First-principles data

compound, symmetry, case, method, remark, result
CSnZr2 MAX phase, "P63/mmc, hexagonal", "Si_C, 1 in 8", SevenNet-l3i5 (machine-learned potential), -, substitution energy 1.4 eV
monoclinic N6Nb3Ta2Zr, "Cm, monoclinic", -, GGA-PBEsol, -, lattice constant a 12.17 Å; b-axis length 2.985 Å; c-axis length 7.557 Å
ScAlO3, R3c, "(11-20) surface, 5.1 Å film", GGA-PBE, -, surface formation energy 1.3 J m-2
InAlN2, I-42d, "(110) surface, 8.4 Å film", PBE0@PBE, -, E_vac − E_VBM 6.4 eV
rhombohedral InO3Sc, "R-3, rhombohedral", -, MACE-MPA-0 (machine-learned potential), -, lowest Γ-point phonon frequency excluding acoustic modes (imaginary reported as negative) 134.1 1/cm
YSc2In2N5, R3m, -, DFT-LDA, -, calculated widest gap in the density of states around E_F 1.156 eV; calculated energy gap between occupied and unoccupied states 1.156 eV
Sc5AlN6, C2/m, "(100) surface, 20.1 Å film", GGA-PBE, -, E_vac − E_VBM 3.3 eV
ordered Mo0.75W0.25Te2, -, free-standing 2D crystal, rSCAN, -, vacuum work function 4.7 eV
MnP-type NiSi (001), "Pnma, orthorhombic", 13.8 Å film, DFT-LDA, -, N(E) within ~0.2 eV of E_F 0.402 states/eV per atom
Ga2AlPAs2, Imm2, "neutral Ga-on-Al antisite, 30-atom cell, from the pure elements", GGA-PBE, -, ΔE_f 0.3 eV
tetragonal As2BaCuNi, "I-4m2, tetragonal", -, AM05, doubtful: it includes the strain energy of another functional's geometry, heat of formation -0.6 eV atom⁻¹
MAX-phase CGaMo2, -, -, MS2, -, N(E) within ~0.4 eV of E_F 0.581 states/eV per atom
rhombohedral SeTeW, "R3m, rhombohedral", "free-standing 2D crystal, 2 layers", PBE+rVV10L, doubtful, electron affinity χ 3.2 eV
cubic AgSe (110), "F-43m, cubic", 12.4 Å film, GGA-PBEsol, -, N(E) within ~0.2 eV of E_F 0.914 states/eV per atom
NaAlSi, P4/nmm, "Mg substituting for Na, 12.5% Mg", DFT-LDA, -, N(E) within ~0.4 eV of E_F 0.191 states/eV per atom
monoclinic C5Si4Ta, "Cm, monoclinic", -, rev-vdW-DF2, -, N(E) within ~0.4 eV of E_F 0.242 states/eV per atom
trigonal Ag2BaS2, "P-3m1, trigonal", -, PBE0@PBE, -, calculated band gap E_g 2.7 eV
La2MgIn9, P-3m1, -, GGA-PBE, -, V/N 27 Å³ per atom
Li3N, P6/mmm, "neutral Li vacancy (6-fold site), 32-atom cell", GGA-PBEsol, doubtful, total spin magnetic moment of the cell 0.933 Bohr magnetons
monoclinic GeHfO8SiSn, "C2, monoclinic", -, r²SCAN, doubtful: it includes the strain energy of another functional's geometry, heat of formation -2.4 eV atom⁻¹
orthorhombic CHf4N, "Cmmm, orthorhombic", -, SevenNet-l3i5 (machine-learned potential), -, V/N 16 Å³ per atom
monoclinic AlCu3In2O6, "C2/m, monoclinic", -, GGA-PBEsol, -, conduction-band effective mass 0.51 m_e
zinc-blende AlP, "F-43m, cubic", "Pb_Al, 1 in 16", GGA-PBEsol, doubtful, total spin magnetic moment of the cell 0.921 Bohr magnetons
rhombohedral Ba2LaO6Ta, "R-3, rhombohedral", "F_O, 4.17% F", GGA-PBEsol, -, lattice constant a 6.130 Å; c-axis length 14.84 Å; ⟨d_NN⟩ at the dopant site 2.235 Å; ΔV_atom/V_atom 0.425 %